Q: What does dielectric-dependent r2SCAN hybrid on r2SCAN geometries give for Sb on Si's site at the perfect screw dislocation in Si (Fd-3m) (Burgers vector 1/2⟨110⟩, line along ⟨110⟩, core structure: glide set, reconstructed with a double period, one defect per 15.4 Å of line) (remark: the same calculation in r2SCAN missed its lab check)?
A: The segregation energy to the dislocation for charge state +1, sign chosen so that positive means attraction is 0.27 eV.

Q: What does r²SCAN give for Mn_Ga at the Ga core of the 90° Shockley partial dislocation in gallium arsenide GaAs (No. 216) (Burgers vector 1/6⟨112⟩, line along ⟨110⟩, glide plane (111), core structure: glide set, with the double-period reconstruction, one defect per 16.0 Å of line) (remark: this method missed its lab check in Si)?
A: The segregation energy to the dislocation for charge state 0, sign chosen so that positive means attraction is 0.52 eV.